Calculated properties

| compound | space group | system | theory | result |
|---|---|---|---|---|
| Cs2LiMnH6 | P-3 | neutral H interstitial, 30-atom cell, from the pure elements | PET-OMat-S (machine-learned potential) | E_f -0.10 eV |
| Ni2PdSc3 | P4/mmm | - | r²SCAN+rVV10 | formation enthalpy -0.63 eV/atom |
| PtTe | - | (101)-cut slab, about 14 Å thick, with Se for the outermost Te | HISS | computed bandgap energy 1.08 eV |
| Ag3Ni2Co3 | Cmmm | - | DFT-PBEsol | density of states within about 0.4 eV of the Fermi energy 1.298 states/eV per atom; spin polarization near the Fermi level -75.95 %; maximum atom-resolved spin moment 1.787 μ_B; MCA energy (positive for easy-axis anisotropy) 0.020 meV atom⁻¹; E_MCA/V (easy axis positive) 0.248 MJ/m³; orbital magnetic moment of the most magnetic element 0.125 μ_B |
| L12 SnPt3(311) slab | Pm-3m | 7.2 Å film | DFT-PBEsol | density of states within about 0.2 eV of the Fermi energy 0.707 states/eV per atom |
| Co2IrTi3(10-10) slab | P-3m1 | 11.0 Å film | BEEF-vdW | density of states within about 0.2 eV of the Fermi energy 0.849 states/eV per atom; spin polarization near the Fermi level 20.85 %; maximum atom-resolved spin moment 1.143 μ_B |
| AgLaCaSe3 | P21/m | - | DFT (r2SCAN) | unit-cell parameter a 8.545 Å; b-axis length 4.184 Å; lattice constant c 9.292 Å |
| Pt3Pd9Nb4 | Cm | - | BEEF-vdW | formation enthalpy -0.48 eV/atom |